{"formula": "KZr6Se8", "sg": "#147", "xc": "r2SCAN meta-GGA", "volume [Å³/atom]": 23.6}
{"formula": "LaYN2", "sg": "Pna21", "case": "(320) surface", "xc": "r2SCAN meta-GGA", "surface energy [J/m2]": 1.08}
{"formula": "Co6GeSi", "sg": "R-3m", "xc": "r2SCAN meta-GGA", "largest atomic moment [μB]": 1.82, "magnetisation [T]": 1.16, "size of the spin polarisation at Fermi level [%]": 53, "lead of parallel spins over the best other order [meV per magnetic atom]": 124}
{"formula": "YBi22MoAs8Te24", "sg": "#8", "xc": "r2SCAN+rVV10", "formation energy [eV/atom]": -0.17}
{"formula": "VNi20Sn2B6", "sg": "Fm-3m", "case": "(111) surface", "xc": "r2SCAN meta-GGA", "remark": "on (111), next to Ni", "barrier to splitting gaseous H2O in r2SCAN [eV]": 0.42, "barrier to splitting adsorbed H2O in r2SCAN [eV]": 1.07, "transition-state energy for splitting H2O in r2SCAN [eV]": 0.42, "energy of H2O's fragments side by side in r2SCAN [eV]": -0.70}
{"formula": "SrTh(BO3)2(110) surface", "sg": "#26", "case": "against: GaN", "xc": "band alignment (HSE06, as a correction to r2SCAN)", "remark": "about 1.0 eV more on a face of like energy", "barrier for holes from GaN by HSE06 [eV]": -0.48, "limiting barrier from GaN by HSE06 at the most stable face [eV]": -0.48}
{"formula": "AlV3O9", "sg": "C2/c", "case": "Si on V's site", "xc": "the study of a defect (r2SCAN, along one configuration coordinate)", "defect's Huang-Rhys factor": 10.2, "room-temperature width of the acceptor's emission band [eV]": 0.61}
{"formula": "Cs2CuSbSe4", "sg": "#70", "xc": "r2SCAN+rVV10", "calculated band gap [eV]": 0.57}
{"formula": "orthorhombic perovskite YGaO3", "xc": "r2SCANh", "formation energy [eV/atom]": -3.03}
{"formula": "valentinite (diantimony trioxide)", "xc": "a fit to the RPA's screening (on r2SCAN's bands)", "inverse range of the screening [Å⁻¹]": 1.28}
{"formula": "Hf4O5", "sg": "I4/m", "case": "(130) surface", "xc": "r2SCAN meta-GGA", "remark": "perhaps lowered by a distortion", "surface energy [J/m2]": 0.48}
{"formula": "YNiTl", "sg": "#51", "case": "hydrogen in an interstitial position (H_i)", "xc": "r2SCAN meta-GGA", "remark": "in a cell of 36 atoms", "binding energy of one added H atom [eV]": 0.73, "volume that one added H atom takes up [Å³]": -0.4}
{"formula": "Dy5Sc3Ir2In2", "sg": "#216", "xc": "DFT (PBEsol)", "remark": "4f moments left out", "magnetic moment [μB/atom]": 0.00}
{"formula": "CaMgHf2O6", "sg": "#148", "xc": "r2SCAN meta-GGA", "formation energy [eV/atom]": -3.50}
{"formula": "Ba7Hf6Nb2O24", "sg": "#166", "xc": "HSE06 hybrid DFT", "formation energy [eV/atom]": -3.33}
{"formula": "Co3Au2HgSn2", "sg": "#69", "xc": "r2SCAN meta-GGA", "shear modulus [GPa]": 18, "Young's modulus [GPa]": 49}
{"formula": "YIr3B(110) surface", "sg": "#8", "xc": "r2SCAN meta-GGA", "adsorption energy of whole N2 in r2SCAN [eV]": -1.41}
{"formula": "Al2TiN2", "sg": "#187", "xc": "r2SCAN meta-GGA", "bulk modulus [GPa]": 176}
{"formula": "Au2TiAl", "sg": "#225", "xc": "r2SCAN meta-GGA", "density [g/cm³]": 11.81, "energy above competing phases [meV/atom]": 41, "cohesive energy [eV/atom]": 4.24, "states at Fermi level [per eV per atom]": 0.45}
{"formula": "eta2-CuAl", "xc": "RPBE", "remark": "on (010)", "double layer's capacitance in RPBE [μF/cm²]": 16.1, "potential of zero charge in RPBE [V]": -0.23}
{"formula": "LaPd6Sn", "sg": "#123", "xc": "r2SCAN meta-GGA", "bulk modulus [GPa]": 139}
{"formula": "KTi6Sb8", "sg": "P6/mmm", "xc": "r2SCAN meta-GGA", "volume [Å³/atom]": 25.9}
{"formula": "Hf3N4", "sg": "P63/m", "xc": "r2SCAN meta-GGA", "formation energy [eV/atom]": -1.75}
{"formula": "V3B4S", "sg": "#187", "xc": "r2SCAN meta-GGA", "mean surface energy of the equilibrium shape [J/m²]": 1.50, "flatness of the equilibrium shape": 2.08, "elongation of the equilibrium shape": 1, "sphericity of the equilibrium shape": 0.85, "formation energy of a 5 nm particle [eV per atom]": -0.707}